Calculated properties

amorphous Co20Si80 (a-Co20Si80), melt-and-quench model, FM starting guess for the moments by DFT-PBEsol (remark: not fully relaxed; a learned potential made the glass) => typical nearest-neighbour Co–Co separation 2.65 Å, typical separation between each Co atom and its closest Si atom 2.23 Å, typical nearest-neighbour Si–Si separation 2.38 Å